Compound; Space group; Case; Theory; Surface formation energy [J m⁻²]
Zr2ZnAl; Amm2; (010) surface, 8.4 Å film; MACE-MPA-0 (machine-learned potential); 1.60